r2SCAN gives monoclinic CuAgAl2S2Te2 (C2) (P1 configuration, 50% heteroatomic pairs) (remark: doubtful) a hole eff. mass (directional harmonic avg.) of 0.586 m_0.
PBEsol predicts that orthorhombic Ti3Pt3Ge2Si (Imm2) has a hole eff. mass (directional harmonic avg.) of 0.685 m_0.
r²SCAN+rVV10 gives monoclinic HfPt2S6 (C2/m) a hole eff. mass (directional harmonic avg.) of 1.750 m_0.
r²SCAN+rVV10 gives Ge6H12N3OP (R3m) a hole eff. mass (directional harmonic avg.) of 4.094 m_0.
TASK gives monoclinic C6H4BBrO2 (C2/c) (-1.5% equibiaxial strain in (001)) (remark: doubtful) a hole eff. mass (directional harmonic avg.) of 3.377 m_0.
r2SCAN predicts that cubic ordered PbHf0.5Zr0.5O3 (Fm-3m) (at the lattice parameters of Pb2HfTiO6) has a hole eff. mass (directional harmonic avg.) of 0.452 m_0.
WC gives orthorhombic K2LiBi (Cmcm) a hole eff. mass (directional harmonic avg.) of 1.445 m_0.
rVV10 gives monoclinic C4H9N5 (C2/c) (remark: doubtful) a hole eff. mass (directional harmonic avg.) of 3.969 m_0.
SOGGA11 gives C4H5N3Te (P-1) a hole eff. mass (directional harmonic avg.) of 3.079 m_0.
r2SCAN predicts that cubic AsAuF6 (Fm-3m) (remark: doubtful) has a hole eff. mass (directional harmonic avg.) of 2.569 m_0.
rev-vdW-DF2 gives GeAs2 (Pbam) a hole eff. mass (directional harmonic avg.) of 0.333 m_0.
In experiments on unstrained TiO2 (anatase, I41/amd), the hole mass is 0.8 m_e (298 K). GFN1-xTB (tight binding) predicts that anatase (titania) (strained +0.75% in shear between [001] and [110]) (remark: doubtful) has a hole eff. mass (directional harmonic avg.) of 1.199 m_0.
TASK gives trigonal ordered LiTaSe0.5Te1.5 (P3m1) (remark: doubtful) a hole eff. mass (directional harmonic avg.) of 0.413 m_0.
SCAN predicts that CsVCl6 (F-43m) (remark: doubtful) has a hole eff. mass (directional harmonic avg.) of 2.291 m_0.
MS-PBEl predicts that vacancy-ordered double perovskite Rb2PtCl6 (Fm-3m) (+1% biaxial strain in the (001) plane) (remark: doubtful) has a hole eff. mass (directional harmonic avg.) of 2.821 m_0.
PBEsol gives rhombohedral SrTl2MoWO8 (R3m) a hole eff. mass (directional harmonic avg.) of 1.144 m_0.